Ni₂Si in Pnma, Pt impurity, rich limits set by the pure elements or spontaneous vacancies, ignoring other compounds by r2SCAN (remark: this method missed its lab check) → equilibrium activation energy of diffusion by Ni vacancies, from its most stable site (Ni-rich) 2.32 eV, equilibrium activation energy of diffusion by Ni vacancies, from its most stable site (Si-rich) 1.53 eV
Ni2Al3 in P-3m1, dissolved Pd, rich limits set by the pure elements or spontaneous vacancies, ignoring other compounds by RPBE on r2SCAN geometries (remark: the same calculation in r2SCAN missed its lab check; this route is in doubt) → equilibrium activation energy of diffusion by Ni vacancies, from its most stable site (Ni-rich) 4.19 eV, equilibrium activation energy of diffusion by Al vacancies, from its most stable site (Ni-rich) 2.57 eV, equilibrium activation energy of diffusion by Ni vacancies, from its most stable site (Al-rich) 2.69 eV, equilibrium activation energy of diffusion by Al vacancies, from its most stable site (Al-rich) 6.03 eV